DFT results

formula  symmetry  system  method  remark  γ_surf [J/m^2]
CoNiInSb(100) surface  P21  9.7-Å-thick slab  r2SCAN meta-GGA  -  0.61
Zr3TiO8  Cmmm  (010) surface, 10.2 Å film  DFT-LDA  doubtful: it includes the strain energy of another functional's geometry  1.22